DFT results

Formula & Space group & System & Theory & Remark & Change in the rigid work of separation per Pb atom (from the pure crystal's) [eV] & Peak traction (in rigid separation) [GPa] & Relative change in the peak traction (from the pure crystal's) [%] \\
\hline
Al & Fm-3m & cleavage through a sheet of Pb on Al sites in the (111) plane, 3.63 Pb per nm² or 1 per 4 primitive cells of the plane, neutral cell, cut between atomic planes 2.30 Å apart & r²SCAN & not checked against measurements & -1.05 & 8.31 & -39.0 \\